Formula & Space group & Theory & Calculated band-gap energy [eV] \\
\hline
K$_{2}$BaSiTe$_{4}$ & I$\bar{4}$2m, no. 121 & HSE06 hybrid DFT & 1.81 \\